Simulation summary

Q: What does r2SCAN give for W3Ni2N (space group P4132)?
A: The hyperbolic bandwidth is 0.00 eV, the C* is 2, the lightness L* is 81.3, the a* (redness/greenness) is -1, the b* value is 2 and the minimum principal-axis plasma energy ħω_p,min is 1.57 eV.

Q: What does a photodiode's simulation (drift-diffusion, with HSE06's gap and AMSET on r²SCAN's bands) give for La3BiS6 (space group R-3)?
A: The photodetector bandwidth is 4.33 GHz, the bandwidth × quantum efficiency is 4.33 GHz and the saturation photocurrent density is 1040.8 A/cm².

Q: What does HSE06 give for CaMg2Ga2N4 (space group Cm)?
A: The magnetic moment per atom is 0.00 μB/atom.

Q: What does r²SCAN+rVV10 give for a Zr3In(210) slab (space group P4/mmm)?
A: The surface energy σ is 1.88 J/m2.

Q: What does r2SCAN give for the (110) surface of MgAl2SiN4 (space group Pmn21)?
A: The ionization potential is 5.06 eV.

Task: estimate the r2SCAN result for SrSnGeO5 (space group C2/c).
Answer: ΔHf -2.29 eV/atom

Q: What does HSE06 give for MgSiO3 (space group Pbcn)?
A: The 300 K lattice thermal conductivity (LTC) along a from the Peierls–Boltzmann equation using HSE06 is 2.97 W m-1 K-1, the κph,b (300 K, HSE06 BTE) is 3.13 W m-1 K-1, the lattice thermal conductivity along the c axis at 300 K (BTE, HSE06) is 7.52 W m-1 K-1, the MFP below which phonons contribute 50% of κ_lat at 300 K (HSE06, BTE) is 8.1 nm, the average lattice thermal conductivity without isotope scattering at 300 K from the Boltzmann transport equation using HSE06 is 4.64 W m-1 K-1 and the relative contribution of four-phonon processes to the scattering of heat-carrying modes at 300 K, from the Boltzmann transport equation with HSE06 is 10.3 %.
As measured, MgSiO3 (enstatite, Pbca) has a thermal conductivity of 4.34 W/(m K) (293 K) and a thermal conductivity of 4.5 W/(m K) (298 K, average of literature measurements, mostly 20-35 C).

Task: estimate the an optimally tuned hybrid (PBE-based) result for GaSi2P (space group R3m).
Answer: tuned amount of Fock exchange in the short range 22.8 % and spread Ω of the Wannier function used in the optimal tuning 4.21 Å²

Task: estimate the r2SCAN result for Sr2La2Cr3SbO12 (space group C2/m).
Answer: density 6.39 g cm⁻³, formation energy with respect to competing phases 5 meV/atom and atomisation energy per atom 5.80 eV/atom

Q: What does r2SCAN give for Sc3SiN (space group Cmcm)?
A: The bulk modulus B is 115 GPa.

Q: What does G₀W₀@r²SCAN give for SrAs2O6 (space group P-31m)?
A: The calculated G0W0 quasiparticle gap used in the ionisation rate calculation is 6.56 eV, the G0W0 onset energy for rapid impact ionization by hot holes is 8.5 eV and the G0W0 quasiparticle lifetime of electrons 15 eV above the conduction band minimum is 4.02 fs.

Task: estimate the r2SCAN result for SrAuO2 (space group C2/m).
Answer: density 8.31 g cm⁻³, formation energy with respect to competing phases 49 meV/atom and atomisation energy per atom 4.41 eV/atom

Task: estimate the r2SCAN result for HfTcB2 (space group Pnma).
Answer: magnetic moment per atom 0.00 μB/atom

Q: What does r2SCAN give for ordered Hf0.8Zr0.2N (space group I4/m)?
A: The shear modulus is 161 GPa and the E is 405 GPa.

Q: What does r²SCAN, quasi-harmonic to first order give for Y3SnC (space group Pm-3m)?
A: The r2SCAN-calculated average linear thermal expansivity at T = 300 K is 8.81 10⁻⁶/K, the mean linear CTE (300–1000 K, r2SCAN) is 9.5 10⁻⁶/K, the average Grüneisen parameter at 300 K (r2SCAN) is 1.38 and the constant-volume thermal pressure coefficient at 300 K from the r2SCAN functional is 2.26 MPa/K.

Q: What does r2SCAN give for CsCo3O6 (space group C2/m)?
A: The magnetic moment per atom is 0.00 μB/atom.

Q: What does an optimally tuned hybrid (PBE-based) give for ordered Mg2Ge0.5Si0.5 (space group R-3m)?
A: The tuned amount of Fock exchange in the short range is 21.0 % and the spread Ω of the Wannier function used in the optimal tuning is 4.52 Å².

Q: What does r²SCAN+rVV10 give for Ti4NiBi2 (space group I4/mcm)?
A: The average volume per atom is 19.1 Å³ per atom.

Task: estimate the r²SCAN+U+rVV10 result for Ni2Mn3O8 (space group P63mc).
Answer: calculated min. direct gap 2.07 eV

Q: What does r2SCAN give for La3BiO2 (space group I4/mmm)?
A: The principal plasma energy ratio ħω_p,mid/ħω_p,max is 1, the solar absorptivity of a planar surface is 58 %, the light transmittance τv of a layer of thickness 10 nm under daylight illumination is 59 %, the LSPR quality factor −ε′/ε″ (λ = 633 nm) is 0.00, the reflectance R at λ = 633 nm is 18 % and the absolute reflectance anisotropy between polarizations at 633 nm is 1 points.

Q: What does r²SCAN+rVV10 give for a Rb2Sb3Te6(010) slab (space group C2/m)?
A: The surface energy σ is 0.36 J/m2.

Task: estimate the phonons alone in PBEsol, with the spins held in order, at 300 K result for Tc2MnGe (space group Fm-3m).
Answer: phonon-limited electron mean free path at 300 K 7.5 nm and resistivity due to electron-phonon scattering at 300 K 17.90 micro-ohm cm

Q: What does r²SCAN+rVV10 give for Sr4LaTi5O15 (space group C2/m)?
A: The shear modulus is 119 GPa and the E is 296 GPa.

Task: estimate the r2SCAN result for MnIrO4 (space group Cmmm).
Answer: highest magnetic moment on any atom 2.71 μ_B, saturation magnetization 0.40 T, absolute spin polarisation at the Fermi level 65 % and energetic preference for ferromagnetism over the lowest-lying alternative ordering 17 meV per magnetic atom